First-principles data

rev-vdW-DF2 run on SiICH2CHCH2* → CH2CHCH2* + SiI* over the Si-terminated (011) facet of RhSi (MnP-type structure, b < a < c) finished: r(C···Si) of the scissile bond in the transition structure = 2.50 Å, rigid-slab imaginary frequency at the first-order saddle point, given as a positive number = 94 cm^-1, net Bader charge of the adsorbate at the transition state = -0.26 e, zero-point vibrational energy correction to the forward reaction barrier = -0.03 eV
ωB97M-V//ωB97X-D3(BJ) run on gas-phase dissociation ZrMe⁻ → Zr + CH3⁻ (remark: not checked against measurements; an atom's spin-orbit lowering may be too small) finished: E_diss at 0 K = 3.17 eV
ωB97M-V//PBE0-D3(BJ) run on the gas-phase reaction AsMeCl2 → AsCl2 + Me finished: bond strength as the dissociation enthalpy at T = 298 K = 262.9 kJ mol⁻¹, reaction Gibbs energy, Δ_rG, at T = 298 K and p = 1 bar = 216 kJ mol⁻¹, reaction Gibbs energy, Δ_rG, at T = 500 K and p = 1 bar = 184 kJ mol⁻¹, reaction Gibbs energy, Δ_rG, at T = 700 K and p = 1 bar = 153 kJ mol⁻¹
scalar-relativistic ωB97M-V run on an isolated pair of neutral Nb and Os atoms, lowest electronic state found, spin-unrestricted (remark: unlike r2SCAN's) finished: number of unpaired electrons (n_α − n_β) at r = 0.8 Å = 1
transition-state theory on HSE06-D3(BJ)//r²SCAN+rVV10 run on amorphous Al2O3 with 7.2 OH per 100 Å² of surface, H2 adsorbed on a full inhibitor layer of butylphosphonic acid (bound by BuPO3H2 + OH* → PC4H10O3* + H2O; 5.4 per nm²), 1.11 nm² surface unit cell (remark: r2SCAN+rVV10 missed its lab check on layers' densities and losses; one patch of a glass that a learned potential made; the reference surface relaxed to a lower form; the slab has a lower form) finished: decadic logarithm of the molecular desorption rate constant in s⁻¹ at 150 °C = 12.6, decadic logarithm of the molecular desorption rate constant in s⁻¹ at 250 °C = 12.6, decadic logarithm of the molecular desorption rate constant in s⁻¹ at 350 °C = 12.6, decadic logarithm of the molecular desorption rate constant in s⁻¹ at 450 °C = 12.6
LC-ωPBE run on C₃≡Si• defect near the nitrided SiO2/4H-SiC interface on the (0001) and (000-1) faces, 0.7 Å into the 4H-SiC from interface 1, the Si face, (0001), of 4H-SiC against nitrided SiO2, total charge 0, reaction: Si• + HF → Si-F + H (remark: one path at one site in one model; not checked against measurements) finished: ΔE_TS vs. DB⁰ + HF(g) = 1.17 eV, E(separated products) − E(separated reactants) = -0.61 eV
r²SCAN+rVV10 run on wurtzite Al0.75Sc0.25N with 16.7% Y on the cation sublattice, (0001) film, equibiaxial strain -3%, one SQS realization, cell contents Al28Sc12Y8N48 (remark: not checked against measurements) finished: a lattice parameter = 3.251 Å, lattice constant c = 5.247 Å
PBEsol (partly with r²SCAN force constants) + T-matrix and Boltzmann transport run on α-germanium, substitutional chromium, q = -1, S = 3/2, without phonon–carrier scattering, n_def = 1×10²⁰ cm⁻³ (remark: the same calculation in r2SCAN missed its lab check on dopants that give free carriers; leaves out scattering by the defect's spin or reorientation; from a small supercell, whose images affect the defect strongly; the host's gap nearly or wholly closes in this functional) finished: loss of lattice thermal conductivity (LTC) at 300 K = 61 %, increase in inverse thermal conductivity at 300 K = 31 m K/kW
ωB97M-V//ωB97X-D3(BJ) run on the gas-phase dissociative electron attachment e⁻ + SiF2(OSiMe3) → SiF2 + OSiMe3⁻ (remark: not checked against measurements) finished: reaction threshold energy from thermochemistry at 0 K = 0.59 eV
one-shot HSE06 on r²SCAN+rVV10 orbitals and geometries run on a free-standing (110) film of 6 cation layers cut from tetragonal (P42/nmc) ZrO2, indexed on a 3.6 × 3.6 × 5.2 Å cell, with 2 × (O replaced by NH) on each face per 26 Å² cell (remark: not checked against measurements; it may have no barrier to the lower form; sensitive to the arrangement of H; only metastable; the k-mesh can miss a band edge) finished: IP (average of both sides) = 6.25 eV, depth of the conduction band minimum below the vacuum level, averaged over both faces = 2.00 eV, computed energy gap (counting any surface states) = 4.25 eV
ωB97M-V//ωB97X-D3(BJ) run on gas-phase dissociation ZnMe(CH2SiMe3)⁺ → ZnMe + CH2SiMe3⁺ (rearranged) (remark: not checked against measurements) finished: E_diss at 0 K = 1.13 eV
r²SCAN with half a core hole run on low-density a-InGaZnO4 (ρ = 5.24 g/cm³), mean spectrum of 8 random O atoms, non-defective cell, melt-quench realization 1, spectrum broadened by 1 eV, photon energies calibrated using the experimental ZnO peak (remark: such values missed their lab check; a learned potential made the glass) finished: onset energy of the oxygen K-edge NEXAFS spectrum at the 0.25 Mb level = 531.76 eV, center of gravity of the O K-edge absorption from 528 to 548 eV = 538.88 eV, X-ray absorption peak energy E_p (O K edge, 1st of 2 peaks) = 534.4 eV, O K-edge photoabsorption peak location (no. 2 of 2) = 536.7 eV
r²SCAN with HSE06 band edges run on rhombohedral barium titanate (R3m), gallium at the titanium position, under the most favourable growth conditions for the dopant, Δμ_Ga = -3.99 eV and Δμ_Ti = -8.9 eV relative to the elemental phases (remark: not checked against measurements) finished: formation energy E_f of the defect with charge +1 for a Fermi level at the top of the valence band = 1.33 eV, formation energy E_f of the defect with charge -1 for a Fermi level at the top of the valence band = 2.18 eV, energy of defect formation with the Fermi level at the gap centre = 0.20 eV
r2SCAN meta-GGA run on amorphous mixed oxide of indium, gallium and zinc in the atomic proportions 1:3:6, O atom (bonded to 1 In and 3 Zn; 3.41 Å from the defect) at an O vacancy holding one H (charge +1; as H on metal; the missing O was bonded to 2 Ga and 2 Zn; nearest metals Ga at 1.9 Å, Zn at 2.1 Å, Zn at 2.5 Å, Ga at 3.0 Å and Zn at 3.1 Å) (remark: not checked against measurements; a learned potential made the glass; without the cell's charged background, about 0.2 eV higher per unit of positive charge; with the core hole its sign may differ) finished: initial-state ΔBE(O 1s) vs. the O mean in the defect-free film = -0.38 eV, initial-state O 1s core-level shift (CLS) from the same atom's binding energy in the pristine structure = -0.16 eV
r²SCAN-D4//PBE0-D3(BJ) run on gas-phase reaction LaCl2(SH) → LaCl2 + SH (remark: not checked against measurements) finished: bond strength as the dissociation enthalpy at T = 298 K = 385.7 kJ mol⁻¹
RPBE//rev-vdW-DF2 run on the reaction CH3Cl* → CH3* + Cl* on Si-terminated TiSi(210) (axes b < c < a) (remark: not checked against measurements) finished: reaction energy for separately adsorbed reactants and products = -0.95 eV
DFT-LDA run on wurtzite Ga0.75Sc0.25N with 12.5% B on the cation sublattice, relaxed lattice parameters and positions (zero stress), one Ga30Sc12B6N48 SQS, no configurational averaging (remark: the same calculation in r2SCAN+rVV10 missed its lab check) finished: high-frequency dielectric constant perpendicular to the c axis = 6.25, ε∞ (E ∥ c) = 6.38
ωB97M-V//ωB97X-D3(BJ) run on vapor-phase elimination of atomic Br from PtOBr to give PtO (remark: not checked against measurements; a ground state's spin is unsure; spin-contaminated) finished: ΔE_diss(0 K) = 2.75 eV
optB88-vdW//rev-vdW-DF2 run on cyclo[CH2CH2CH2CHCH](ads) on Ru(10-11) (remark: the same calculation in rev-vdW-DF2 missed its lab check) finished: adsorption energy (negative values indicate binding) = -1.68 eV, formation energy relative to CH4(g) and H2(g) = 3.12 eV
r²SCAN on r²SCAN+rVV10 geometries run on organosilicate glass (SiCOH) with 25% of its bridges as Si-CH2-Si (Si32C16O48H32 model), one triplet O2 molecule, at the bottleneck of one cell, ring of 8 Si, 2 C and 6 O atoms, centered 1.67 Å from the nearest atom of the unperturbed glass, shortest contact O–H 2.32 Å (remark: not checked against measurements; the glass is a bond-switching model; the search can miss sites where the gas takes an electron or reacts) finished: overall permeation barrier along the optimal minimum-energy path (MEP) through the glass, referenced to the isolated gas species = 0.60 eV, migration barrier from the lowest-energy site to the highest saddle point on the most favorable path through the glass = 0.69 eV
r²SCAN + SOC run on Pt5Ti3 (Ibam), r2SCAN-optimized geometry with lattice parameters a < c < b finished: (ρ₀λ)_a, constant mean free path = 18.5 ×10⁻¹⁶ Ω m², resistivity–mean free path product for transport along b, constant-λ approximation = 34.1 ×10⁻¹⁶ Ω m², ρλ along the c axis at constant λ = 25.7 ×10⁻¹⁶ Ω m², ρλ product (constant mean free path, from the direction-averaged conductivity) = 24.5 ×10⁻¹⁶ Ω m²
rev-vdW-DF2 run on Mo(321) with adsorbed CH3C(CH2)CH3 finished: d_min(C–Mo), adsorbate C to surface Mo = 2.20 Å, longest C-C bond length in the adsorbate = 1.52 Å
PBEsol ΔSCF on r²SCAN+rVV10 geometries run on Si-terminated bare CoSi2(111) surface (outermost trilayer Si-Co-Si), surface Si atom (bonded to 3 Co and 2 Si, and to Si of the adsorbate; level with the adsorbate-free surface's top heavy atom) beside intact adsorbed SiH2, coverage 0.91 × 10¹⁴ cm⁻² (remark: its lab check passed, but had no case like this) finished: BE(Si 2p3/2) relative to the Fermi edge with single-line experimental calibration = 99.03 eV, ΔBE(Si 2p3/2) vs. the substrate peak = -0.55 eV
BEEF-vdW + harmonic transition-state theory on rescaled rev-vdW-DF2 geometries and vibrations run on O in-diffusion at Si-terminated tetragonal WSi2(112), starting at the energetically preferred surface site and ending at the preferred site in the first 2.15 Å below the surface, 1.2 O atoms/nm² (remark: not checked against measurements) finished: log10 k (k in s⁻¹) at 200 °C = -17.4, log10 k (k in s⁻¹) at 300 °C = -12.1, log10 k (k in s⁻¹) at 400 °C = -8.4